DFT results

compound & system & theory & remark & result \\
\hline
Co(C$_{2}$H$_{5}$)Cl(ads) → Co(C$_{2}$H$_{4}$)Cl(ads) + H(ads) on CoAl(110) with mixed Al/Co termination & - & rev-vdW-DF2 & this method puts whole depositions too far uphill; the program warned about an electronic state & reaction energy at infinite separation of the adsorbed species -0.70 eV \\
hydrogen transfer from adsorbed SiHI$_{2}$ to the Si-terminated (10-11) surface of hexagonal MoSi$_{2}$ to form adsorbed SiI$_{2}$ & - & optB88-vdW//rev-vdW-DF2 & not checked against measurements; the surface itself rearranges; an adsorbate has partly split & reaction energy at infinite separation of the adsorbed species -0.54 eV \\
loss of one Cl atom from adsorbed Al(CH$_{3}$)$_{2}$BrCl to the surface, forming Al(CH$_{3}$)$_{2}$Br* and Cl*, on Al-terminated Al$_{3}$Ti(110) & - & optB88-vdW//rev-vdW-DF2 & this method puts whole depositions too far uphill; an adsorbate has partly split & reaction energy at infinite separation of the adsorbed species 0.18 eV \\
amorphous MoO3 with 4.1 OH per nm² (a model of molybdenum's native oxide) & reaction [C2H3O2]* + Ru(tmm)(CO)3 → [C2H3O2]Ru(tmm)(CO)2* + CO (Ru(tmm)(CO)3 = tricarbonyl(trimethylenemethane)ruthenium) at a full inhibitor layer of acetic acid (bound by AcOH + OH* → C2H3O2* + H2O; 4.1 per nm²), 1.46 nm² cell & optB88-vdW//r2SCAN+rVV10 & not checked against measurements; a structure isn't fully relaxed; one patch of a glass that a learned potential made; the reference layer relaxed to a lower form & adsorbed-product state energy with respect to the isolated reactants 0.54 eV; ΔE, separated reactants → separated products 0.80 eV \\
clean Si(001)-2×1, strained by −3.0% in its plane & reaction Sn (second layer) + Si (top layer) → Sn (top layer) + Si (second layer) (direct exchange between the top two layers; the two bonded atoms swap places directly, with no adatom or vacancy to help), 2.22 nm² cell & rev-vdW-DF2//r2SCAN+rVV10 & not checked against measurements & energy of reaction -0.87 eV \\
cyclo[C(CHC)CCCHCHCH](ads) + O(ads) → cyclo[C(CC)CCCHCHCH](ads) + OH(ads) on Mo(321) & - & r2SCAN+rVV10//rev-vdW-DF2 & not checked against measurements & reaction energy at infinite separation of the adsorbed species 0.57 eV \\
surface step CHCHCHCHCHO* + O* → CHCHCCHCHO* + OH* on the (0001) face of ruthenium & - & rev-vdW-DF2 & not checked against measurements & reaction energy at infinite separation of the adsorbed species 0.41 eV \\
a-Ta$_{2}$O$_{5}$ with an OH site density of 4.7 sites/nm² & reaction [C2H5O]* + MoCl5 → Cl* + [C2H5O]MoCl4 at a full inhibitor layer of ethanol (bound by EtOH + OH* → C2H5O* + H2O; 4.7 per nm²), in-plane cell area 1.27 nm² & rev-vdW-DF2//r2SCAN+rVV10 & not checked against measurements; in the adsorbed product the ligand only bridges to the surface; one patch of a glass that a learned potential made; the slab has a lower form & adsorbed-product state energy with respect to the isolated reactants -1.05 eV \\
a-SiO$_{2}$ with an OH site density of 4.1 sites/nm² & reaction O-H* + Ru(acac)2(CO)2 → O-Ru(acac)(CO)2* + Hacac (Ru(acac)2(CO)2 = bis(acetylacetonato)dicarbonylruthenium) at a full inhibitor layer of bis(dimethylamino)dimethylsilane (bound by SiMe2(NMe2)2 + H* → SiC4H12N* + C2H7N; 2.1 per nm²), in-plane cell area 1.45 nm² & HSE06-D3(BJ)//r2SCAN+rVV10 & not checked against measurements; one patch of a glass that a learned potential made; the slab has a lower form & adsorbed-product state energy with respect to the isolated reactants 0.55 eV; ΔE, separated reactants → separated products 1.49 eV \\
Re(0001) with 8.6 F per nm² on its terrace & etch step *ReF3 + *F → ReF4(g) (the Re is an adatom, and takes F from the terrace), 1.05 nm² cell & r2SCAN+rVV10 & not checked against measurements; the open-shell product is less sure & reaction energy with the separated products as the final state 3.77 eV; energy change on desorption of the gaseous product 3.94 eV \\
the reaction SiF3CH3* → CH3* + SiF3* on Ir(111) & - & optB88-vdW//rev-vdW-DF2 & not checked against measurements & reaction energy at infinite separation of the adsorbed species -0.69 eV \\
NH$_{3}$(ads) → NH$_{2}$(ads) + H(ads) on Rh(111) at a Cl precoverage of 7.0 nm⁻² & slab cell with a surface area of 1.01 nm² & optB88-vdW//rev-vdW-DF2 & not checked against measurements & reaction energy at infinite separation of the adsorbed species 1.07 eV \\
model native oxide of W: a-WO$_{3}$, 4.1 OH nm⁻² & reaction OH* + H2 → H* + H2O, in-plane cell area 1.46 nm² & r2SCAN+rVV10 & not checked against measurements; one patch of a glass that a learned potential made & ΔE, separated reactants → separated products 1.24 eV \\
bare TiN(100) slab & reaction [C4H7O]* + Ru(tmm)(CO)3 → [C4H7O]Ru(tmm)(CO)2* + CO (Ru(tmm)(CO)3 = tricarbonyl(trimethylenemethane)ruthenium) at a full inhibitor layer of butanal (bound by butanal → C4H7O* + ½ H2; 5.6 per nm²), less one molecule per cell,, in-plane cell area 1.78 nm² & rev-vdW-DF2//r2SCAN+rVV10 & not checked against measurements & ΔE, separated reactants → separated products 2.15 eV \\
CH$_{2}$CHCCH(ads) → CH$_{2}$CHCC(ads) + H(ads) on Si-terminated PtSi(011) (axes b < a < c) & - & optB88-vdW//rev-vdW-DF2 & not checked against measurements; the surface itself rearranges & reaction energy at infinite separation of the adsorbed species 0.68 eV \\
TiCl$_{4}$* → TiCl$_{3}$* + Cl* step on the Al-terminated γ-TiAl(110) slab & - & optB88-vdW//rev-vdW-DF2 & this method puts whole depositions too far uphill & reaction energy at infinite separation of the adsorbed species 0.48 eV \\
reaction (Cp)* → CHCHCHCHCH* on Ni/Si-terminated NiSi(111) & - & r2SCAN+rVV10//rev-vdW-DF2 & not checked against measurements & reaction energy at infinite separation of the adsorbed species 0.36 eV \\
the reaction CCHC* → CHC* + C* on Si/Ti-terminated C54-TiSi2(131) (axes a < b < c) & - & RPBE//rev-vdW-DF2 & not checked against measurements; the surface itself rearranges & reaction energy at infinite separation of the adsorbed species 0.82 eV \\
CH$_{2}$OH(ads) → CHOH(ads) + H(ads) on Si-terminated IrSi(011) (axes b < a < c) & - & optB88-vdW//rev-vdW-DF2 & not checked against measurements & reaction energy at infinite separation of the adsorbed species 0.23 eV \\
bond scission of adsorbed CH$_{3}$C(O)NC that gives CH$_{2}$C(O)NC* and H* on nickel (111) & - & r2SCAN+rVV10//rev-vdW-DF2 & not checked against measurements & reaction energy at infinite separation of the adsorbed species 0.55 eV \\
reaction Al(N(CH3)2)* + H* → Al* + HN(CH3)2* on Al-terminated θ-CuAl2(001) & - & RPBE//rev-vdW-DF2 & this method puts whole depositions too far uphill & reaction energy at infinite separation of the adsorbed species -0.26 eV \\
reaction Ta(Cp)* → Ta* + (Cp)* on Al-terminated Al3Ta(110) & - & RPBE//rev-vdW-DF2 & this method puts whole depositions too far uphill & reaction energy at infinite separation of the adsorbed species 2.18 eV \\
reaction SiN(C(CH3)(NCH(CH3)2))(CH(CH3)2)* → iPr-amd* + Si* on Ni-terminated δ-Ni2Si(100) (axes b < a < c) & iPr-amd: N,N'-diisopropylacetamidinate & RPBE//rev-vdW-DF2 & not checked against measurements; the surface itself rearranges & reaction energy at infinite separation of the adsorbed species 0.54 eV \\
a-HfO$_{2}$ with an OH site density of 6.7 sites/nm² & reaction Ru(dmbd)(CO)3 → Ru(dmbd)(CO)2* + CO (Ru(dmbd)(CO)3 = tricarbonyl(2,3-dimethylbutadiene)ruthenium), in-plane cell area 1.19 nm² & ωB97M-V//r2SCAN+rVV10 & not checked against measurements; one patch of a glass that a learned potential made; other bonds change too & adsorbed-product state energy with respect to the isolated reactants -0.02 eV; ΔE, separated reactants → separated products 0.15 eV; gaseous product desorption energy 0.17 eV \\